DFT results

When the gas-phase reaction Hf(N(CH3)2)3Cp + Si(OH)(NH2)3 → Hf(OSi(NH2)3)(N(CH3)2)2Cp + HN(CH3)2 (second reactant: a molecular model of a silanol on nitride; surface modeled: silicon nitride) is calculated with ωB97X-D3(BJ), the Hf–N bond distance (reacting bond, first reactant) is 2.05 angstrom, the Mayer bond order of the reacting Hf-N bond in the first reactant is 1.04, the Hf Hirshfeld charge (first reactant) is 0.63 e, the reacting H-O bond distance in reactant 2 is 0.96 angstrom and the Mayer bond order of the reacting H-O bond in the second reactant is 0.94.
When the second transition state in the aqueous cleavage of the Hf-N bond of Hf(NH2)3-NHHf(NH2)3 (a cluster model of a nitrogen-rich nitride of Hf) by HF2⁻ (3 further explicit waters, etchant at 1 mol/L, a path on which the metal first binds the new group; at this point: Hf-F forms) is calculated with B3LYP-D4/C-PCM, the hafnium–nitrogen separation along the bond to the leaving group is 2.297 angstrom, the imaginary frequency (absolute value) is 106 cm⁻¹, the Hf···F distance for the bond being formed is 2.930 angstrom and the angle between the forming bond and the leaving-group bond is 62 degrees.